Computed values

clean α-Al2O3(0001), surface Al atom (bonded to 3 O, and to Cl of the adsorbate; 0.5 Å above the adsorbate-free surface's top heavy atom) beside intact adsorbed BCl3, adsorption density 0.73 nm⁻²
functional: r2SCAN on r2SCAN+rVV10 geometries
remark: at best metastable, as a reacted form is lower; a bond of the surface opens
net Bader charge of the aluminum atom in the ground state: 2.46 e
Bader charge on core-ionised Al, counting the hole's positive charge: 2.87 e